DFT results

Formula  Symmetry  System  Theory  Surface energy [J/m²]
(10$\bar{1}$0)-oriented hexagonal ZrTa$_{2}$N$_{3}$ surface  P$\bar{6}$2m, hexagonal  4.6 Å thick layer  GGA-PBE  2.94